First-principles data

Formula  Theory  Remark  Result
PbBi2Te4 on BiOI  HSE06 with r2SCAN's spin-orbit shift  -  theoretical lower sheet's gap 2.01 eV
2D heterostructure GaS/arsenene  HSE06 with r2SCAN's spin-orbit shift  -  theoretical lower sheet's gap 2.12 eV; theoretical upper sheet's gap 3.30 eV
2D heterostructure MgI2/BiOI  HSE06 with r2SCAN's spin-orbit shift  -  theoretical lower sheet's gap 2.01 eV; theoretical upper sheet's gap 4.25 eV
2D heterostructure GeBi2Te4/HfNI  HSE06 with r2SCAN's spin-orbit shift  -  theoretical lower sheet's gap 1.37 eV
SnSb2Te4 on In2Se3-oct  HSE06 with r2SCAN's spin-orbit shift  unreliable, as it has next to no gap  theoretical lower sheet's gap 1.50 eV; theoretical upper sheet's gap 0.585 eV
2D heterostructure W0.5Mo0.5Se2/ZrSe2  HSE06 with r2SCAN's spin-orbit shift  -  theoretical lower sheet's gap 1.08 eV; theoretical upper sheet's gap 1.76 eV
2D heterostructure BiBrTe/CdPSe3  HSE06 with r2SCAN's spin-orbit shift  -  theoretical lower sheet's gap 2.37 eV; theoretical upper sheet's gap 1.41 eV
YOI on WS2  HSE06 with r2SCAN's spin-orbit shift  -  theoretical lower sheet's gap 2.04 eV; theoretical upper sheet's gap 4.44 eV
2D heterostructure PbI2/phosphorene  HSE06 with r2SCAN's spin-orbit shift  -  theoretical lower sheet's gap 1.55 eV; theoretical upper sheet's gap 2.54 eV
2D heterostructure GeSe/SnS2  HSE06 with r2SCAN's spin-orbit shift  unreliable, as it has next to no gap  theoretical lower sheet's gap 2.46 eV; theoretical upper sheet's gap 1.82 eV
2D heterostructure HfNBr/W0.5Mo0.5Se2  HSE06 with r2SCAN's spin-orbit shift  -  theoretical lower sheet's gap 1.76 eV; theoretical upper sheet's gap 2.97 eV
2D heterostructure WSSe/PtSTe  HSE06 with r2SCAN's spin-orbit shift  -  theoretical lower sheet's gap 1.23 eV; theoretical upper sheet's gap 1.90 eV
2D heterostructure SnSb2Te4/PtTe2  HSE06 with r2SCAN's spin-orbit shift  -  theoretical lower sheet's gap 0.646 eV; theoretical upper sheet's gap 0.585 eV
2D heterostructure WTeS/W0.25Mo0.75Se2  HSE06 with r2SCAN's spin-orbit shift  -  theoretical lower sheet's gap 1.78 eV; theoretical upper sheet's gap 1.65 eV
2D heterostructure InOCl/ZrSe2  HSE06 with r2SCAN's spin-orbit shift  -  theoretical lower sheet's gap 1.08 eV; theoretical upper sheet's gap 4.25 eV
2D heterostructure LaOBr/MoSTe  HSE06 with r2SCAN's spin-orbit shift  -  theoretical lower sheet's gap 1.49 eV; theoretical upper sheet's gap 5.54 eV
2D heterostructure MoSe2/In2Se3-tet  HSE06 with r2SCAN's spin-orbit shift  -  theoretical lower sheet's gap 1.50 eV; theoretical upper sheet's gap 1.79 eV
2D heterostructure In2Se3-oct/ZrSe2  HSE06 with r2SCAN's spin-orbit shift  -  theoretical lower sheet's gap 1.08 eV; theoretical upper sheet's gap 1.50 eV
2D heterostructure GeS/HfS2  HSE06 with r2SCAN's spin-orbit shift  -  theoretical lower sheet's gap 2.01 eV; theoretical upper sheet's gap 2.38 eV
MgAl2Se4 on BiOBr  HSE06 with r2SCAN's spin-orbit shift  -  theoretical lower sheet's gap 3.08 eV; theoretical upper sheet's gap 2.10 eV
2D heterostructure PtSSe/HfNBr  HSE06 with r2SCAN's spin-orbit shift  -  theoretical lower sheet's gap 2.97 eV; theoretical upper sheet's gap 2.11 eV
2D heterostructure HfSSe/W0.75Mo0.25Te2  HSE06 with r2SCAN's spin-orbit shift  unreliable, as it has next to no gap  theoretical lower sheet's gap 1.22 eV; theoretical upper sheet's gap 1.41 eV
2D heterostructure LaOBr/GeH  HSE06 with r2SCAN's spin-orbit shift  -  theoretical lower sheet's gap 1.95 eV; theoretical upper sheet's gap 5.54 eV
2D heterostructure LaOI/ZrSeS  HSE06 with r2SCAN's spin-orbit shift  -  theoretical lower sheet's gap 1.38 eV; theoretical upper sheet's gap 4.50 eV